Computed values

BPS2O2 (C2); DFT (PBEsol); enthalpy of formation -1.2 eV atom⁻¹
TiSn2S3Se3 (R3, #146), isolated sheet, 3 monolayers; r²SCAN+rVV10 (remark: doubtful); CBM depth below vacuum 6.2 eV
Li2ClBr (P4/mmm), Pb substituting for Li (next to 2 Br and 4 Cl), 1 in 16; HSE06@PBE; calculated largest gap near E_F 3.466 eV; calculated occupied-unoccupied gap 1.453 eV; total spin magnetic moment of the cell 1 μ_B; largest on-site spin moment 0.207 μ_B
LiTaO3 (Cmcm), (010) surface, 11.3 Å film; DFT (PBEsol); average nearest-neighbor distance ⟨d_NN⟩ 1.875 Å; extent of the slab's atomic coordinates along the surface normal 9.777 Å; minimum atomic pair distance r_min 1.784 Å
(10-10)-oriented wurtzite MgTe surface (P6_3mc, #186), 12.0 Å thick film; DFT (PBE); average nearest-neighbor distance ⟨d_NN⟩ 2.762 Å; extent of the slab's atomic coordinates along the surface normal 9.809 Å; minimum atomic pair distance r_min 2.685 Å
Mg4SeTe3 (P-4m2), Cl substituting for Se, 1 in 4; DFT (PBEsol) (remark: doubtful); total spin magnetic moment of the cell 0.126 μ_B; largest on-site spin moment 0.003 μ_B
ZnTe (F-43m); DFT (PBE); a 6.167 Å; ρ_calc 5.466 g/cm3; average nearest-neighbor distance ⟨d_NN⟩ 2.670 Å; mean bond length at the Zn site for 4-fold coordination 2.670 Å; vs measured: a = 6.104 Å (sphalerite), density = 5.51 g/cm³ (300 K)
LaYO3 (R32, #155), barium at the yttrium position, substituted fraction x = 1/6; r²SCAN+rVV10; total spin magnetic moment of the cell 1 μ_B; largest on-site spin moment 0.153 μ_B
WMoO6 (Pmn2_1, #31); HSE06@PBE; calculated smallest direct gap 3.686 eV
LiMnVO4 (Cmcm), N substituting for O (4-fold site), 12.5% N; DFT (r2SCAN) (remark: not the ground state); a 5.694 Å; lattice parameter b 8.442 Å; length of lattice vector c 6.297 Å; ⟨d_NN⟩ at the dopant site 1.770 Å; per-atom volume change ΔV/V_0 -3.071 %
GaAl2P3 (Imm2), (100) surface, 5.8 Å film; PET-OMAD-S+D3(BJ) (machine-learned potential); γ_surf 1.3 J m-2
3R-WS2, neutral sulfur monovacancy (site 2 of 2), supercell of 36 atoms, under tungsten-rich conditions; r²SCAN+rVV10 (remark: doubtful: it includes the strain energy of another functional's geometry); formation energy E_f 1.8 eV
zinc-blende AlAs (F-43m), (110) surface, 6.1 Å film; vdW-DF-C09 (remark: doubtful: it includes the strain energy of another functional's geometry); γ_surf 1.0 J m-2
(110)-oriented BC2N surface (P222_1, #17), 7.7 Å thick film; MS2; VBM depth below vacuum 5.3 eV
GaAl5N6 (Cm), C substituting for N (site 2 of 6), 1 in 18; r²SCAN+D3(BJ)-ATM; total spin magnetic moment of the cell 1 μ_B; largest on-site spin moment 0.360 μ_B
B2CSe (R3m, #160), neutral antisite boron on the carbon sublattice, supercell size: 28 atoms; r²SCAN+rVV10 (remark: doubtful: the moment doesn't fit the electron count, so bands are partly filled on this k-mesh); total spin magnetic moment of the cell 0.555 μ_B; largest on-site spin moment 0.041 μ_B